According to r2SCAN meta-GGA, CNS2Y4 [P-3m1] has an interband part of Im ε(ω) at a photon energy of 3 eV of 4.6 and an interband part of Im ε(ω) at a photon energy of 5 eV of 4.5.
According to r2SCAN meta-GGA, NaCuHfSe2S [Cmcm] has a m*_DOS (electrons) of 0.84 m_0, an effective density of states at the conduction band edge at 300 K of 1.9e+19 per cm³, an energy separation between the two lowest conduction bands of 0.06 eV, a hole effective mass mp* of 0.54 m_0, a valence-band density-of-states effective mass of 0.93 m_0 and a valence-band effective DOS at 300 K of 2.2e+19 per cm³.
At the r2SCAN meta-GGA level, IrPdSnZr [F-43m] shows an average QTAIM atomic volume of Zr of 12.8 Å³, an average QTAIM atomic volume of Ir of 22.6 Å³, an average QTAIM atomic volume of Pd of 17.9 Å³ and an average QTAIM atomic volume of Sn of 17.3 Å³.
At the r2SCAN+rVV10 level, NdTe2 [P4/nmm] shows a density of states at the Fermi level of 0.18 per eV per atom.
According to r2SCAN meta-GGA, Cu4NiSi2S7 [P1] has a Cu 3d orbital occupancy per atom of 9.7, an occupied Cu 3d band center relative to the valence band maximum of -2.05 eV, a Ni 3d orbital occupancy per atom of 8.5, an occupied Ni 3d band center relative to the valence band maximum of -2.79 eV, a Si 3p orbital occupancy per atom of 2.2 and a S 3p orbital occupancy per atom of 4.8.
According to r2SCAN+rVV10, GaK3Te3 [P2_1/c] has an energy above hull (E_hull) of 5 meV/atom, a cohesive energy per atom of 2.94 eV atom⁻¹, a ρ of 3.67 g/cm³ and a formation energy E_f calculated with spin–orbit coupling (SOC) of -1.033 eV atom⁻¹.
At the r2SCAN meta-GGA level, CaIrO6Sc [P-31c] shows a magnetization of 0.20 T and a spin polarisation P(EF) of 100 %.
At the r2SCAN meta-GGA level, NaPF6·H2O [Pnna] shows a distance between the nearest hydrogen and oxygen atoms of 0.97 Å, a distance between the nearest phosphorus and fluorine atoms of 1.61 Å and a distance between the nearest sodium and fluorine atoms of 2.30 Å.
According to r2SCAN+rVV10, BiSn2Te6Tl3 [C2/m] has a Tl 6s projected DOS at the Fermi level (states/eV per Tl atom) of 0.14, a Tl 6p projected DOS at the Fermi level (states/eV per Tl atom) of 0.17, a Bi 6s projected DOS at the Fermi level (states/eV per Bi atom) of 0.017, a Bi 6p projected DOS at the Fermi level (states/eV per Bi atom) of 0.10, a Sn 5s projected DOS at the Fermi level (states/eV per Sn atom) of 0.53 and a Sn 5p projected DOS at the Fermi level (states/eV per Sn atom) of 0.074.
At the r2SCAN meta-GGA level, As3InNi4Sr2 [P-4m2] shows a λ_dip (reflectance) of 430 nm and a minimum reflectance of the dip of 27 %.
According to r2SCAN meta-GGA, Pt5Cu2Sn [Pbam] has a resistivity × MFP, worst axis of 14.3 ×10⁻¹⁶ Ω m².
According to r2SCAN meta-GGA, AuCu4Ge [Imma] has a Cu 3d orbital occupancy per atom of 9.8, an occupied Cu 3d band centre relative to EF of -3.05 eV, an Au 5d orbital occupancy per atom of 9.7, an occupied Au 5d band centre relative to EF of -4.85 eV, a Ge 4s orbital occupancy per atom of 1.7 and an occupied Ge 4s band centre relative to EF of -8.57 eV.
According to r2SCAN+rVV10, NbNi2SeTe2 [P2_1/m] has an unscreened plasma energy of the conduction electrons of 1.77 eV, a lowest unscreened intraband plasma energy over electric-field directions of 0.56 eV, a lowest volume plasmon energy Ep of 18.41 eV, a solar absorptance of an opaque sample of 56 %, a visible light transmission (VLT) through a 10 nm film of 28 % and a hyperbolic bandwidth of 0.00 eV.
According to r2SCAN shifted to the HSE06 gap, AuLaO2 [R-3m] has a RI at 589 nm (polarization ⊥ c) of 2.25 and a c-axis refractive index at 589 nm of 2.18.
At the r2SCAN+U level, O6U2Y [Imm2] shows an effective mass of electrons of 5.00 m_0.
At the r2SCAN meta-GGA level, AlMg3Mo5NaO20 [P-1] shows a C45 of 1.0 GPa, a C46 of -1.4 GPa and a C56 of -2.2 GPa.